Simulation summary

Ti3N (#167) | r2SCAN meta-GGA | phonon energy at which the cumulative resistivity at 77 K reaches 50% of its total: 22 meV